Calculated properties

Ag3Rb3Sb2 in No. 166
functional: DFT (PBEsol)
hole effective mass (harmonic mean over directions): 0.648 m_0
Voigt–Reuss–Hill shear modulus: 9.02 GPa
Hill-averaged Young's modulus: 23.52 GPa
C11: 33.56 GPa
C12: 11.96 GPa
C13: 12.95 GPa

ordered AlSe0.5S0.5 in No. 10
functional: HSE06 hybrid DFT
calculated electronic band gap: 2.30 eV

MgZr3Pt2AgAl2 in Amm2
functional: DFT-LDA
calculated electronic band gap: 0.00 eV

δ-TaNO
functional: DFT (PBEsol)
frequency of the lowest Γ-point optical mode (negative values denote imaginary frequencies): 98.43 cm^-1
direction-averaged lattice contribution to the thermal conductivity at room temperature: 12.77 W/m·K
κ_lat ⊥ c at room temperature: 15.93 W/m·K
lattice thermal conductivity parallel to c (300 K): 6.430 W/m·K
κl,avg (300 K, no isotope scattering): 12.77 W/m·K

Al2InScN4 in No. 115
functional: DFT (PBEsol)
electron effective mass: 0.27 m_0

ordered Zr0.5Ti0.5Al3 in No. 187
functional: HSE06 hybrid DFT
calculated electronic band gap: 0.00 eV

Tl2BaSe4 in No. 66
functional: r2SCAN meta-GGA
hole effective mass (harmonic mean over directions): 0.717 m_0

Tl2ZrCl4IBr in Cm
functional: PET-OMat-S (machine-learned potential)
V/N: 35.6 Å³/atom

Li2NaAs in No. 225
functional: mBEEF
V/N: 15.9 Å³/atom

PtRh2Ru in No. 139
functional: HSE06 hybrid DFT
near-Fermi-level density of states (DOS, window half-width ≈ 0.2 eV): 0.834 states/eV per atom
average vF: 5.867 10⁵ m/s

Al2STe2 in I41md
functional: MS-PBEl
V/N: 35.4 Å³/atom

PtSrBaO3 in No. 12
functional: r2SCAN meta-GGA
cell parameter a: 13.58 Å
lattice parameter b: 4.006 Å
lattice parameter c: 7.555 Å
density ρ: 7.875 g cm⁻³
⟨dNN⟩: 2.210 Å
conventional-cell β: 106.1 degrees

Sn2Al3CuCa3 in No. 189
functional: DFT (PBEsol)
V/N: 22.1 Å³/atom

ordered Mg0.5Hg0.5O in No. 166
functional: mBJ
electron effective mass: 0.56 m_0

Co2LaSiGe in No. 107
functional: DFT (PBEsol)
V/N: 16.0 Å³/atom

Ti3Mn in Immm, at 3 GPa
functional: r2SCAN meta-GGA
V/N: 14.8 Å³/atom